ordered Cs₂NiTe₂.₅S₀.₅ in P1, triclinic, gap: HSE06, wavelength: 589, thickness: 500; r2SCAN with spin-orbit coupling, by independent particles and with the shift to HSE06's gap, where absorption reaches 1 per μm; photon energy at which absorption reaches 1 per μm with spin-orbit coupling: 1.56 eV